Nb3Te2 (#139) by r2SCAN+D4 → formation energy -0.4 eV/atom
DyCl3 (C2/m) by r2SCAN+rVV10 → formation energy -2.7 eV/atom; vs measured: formation enthalpy -989.1 kJ/mol (β, YCl3 type, 298 K)
CsSbF6 (#148) by optB86b-vdW → formation energy -2.7 eV/atom
Sr2Ge3O8 (P21/c) by r2SCAN0 → formation energy -2.4 eV/atom
LiBa2Ge (#160) by rev-vdW-DF2 → formation energy -0.4 eV/atom
Bi2SnTe4 (#166) by optB86b-vdW → formation energy -0.3 eV/atom; vs measured: formation enthalpy -170.5 kJ/mol, or -0.2524 eV/atom (298 K, EMF)
FeGaGe (Fddd) by r²SCAN → formation energy 0.0 eV/atom
In4AsP3 (#38) by r²SCAN → formation energy -0.4 eV/atom
AgIn5Se8 (#111) by r²SCAN → formation energy -0.6 eV/atom
L12 CoNi3 by r²SCAN → formation energy 0.0 eV/atom
Ti3SiO (Cmcm) by r²SCAN → formation energy -1.6 eV/atom
Nb4SiC3 MAX phase by r2SCAN+rVV10 → formation energy -0.6 eV/atom
PuB2C (#166) by r²SCAN → formation energy -0.5 eV/atom
famatinite (Cu3SbS4) by r²SCAN → formation energy -0.3 eV/atom; vs measured: formation enthalpy -200 kJ/mol (298 K, EMF)
Bi2Te4O11 (#15) by HSE06 → formation energy -1.0 eV/atom
LiMgIrIn (F-43m) by r²SCAN → formation energy -0.5 eV/atom
La5As4S (#71) by r²SCAN → formation energy -2.0 eV/atom
ternary skutterudite Rh2Ge3S3 by r²SCAN → formation energy -0.6 eV/atom
monoclinic Cd3TeO6 by HSE06 → formation energy -1.1 eV/atom
Ca2Ru3O8 (#12) by r²SCAN → formation energy -1.8 eV/atom
BeTe (#225) by r²SCAN → formation energy 0.1 eV/atom
delafossite YCuO2 (#166) by HSE06 → formation energy -2.5 eV/atom
BiInSeS2 (#11) by vdW-DF-cx → formation energy -0.5 eV/atom
La2Au3In5 (#36) by r²SCAN → formation energy -0.7 eV/atom
eta-carbide W4Co2C by r²SCAN → formation energy 0.0 eV/atom
Ta6Nb5Rh (#71) by r²SCAN → formation energy -0.1 eV/atom
Zn3Ga2Se6 (C2) by HSE06 → formation energy -0.8 eV/atom
CuPt-ordered InGaP2 (#160) by HSE06+D3 → formation energy -0.4 eV/atom
Ag3Sn2Si3P6 (I-43m) by r²SCAN → formation energy -0.2 eV/atom
Ce2MgCu2 (#127) by r²SCAN → formation energy -0.1 eV/atom
Y5NiS4 (#12) by r²SCAN → formation energy -1.9 eV/atom
ZrCu2Zn (Fm-3m) by r²SCAN → formation energy -0.2 eV/atom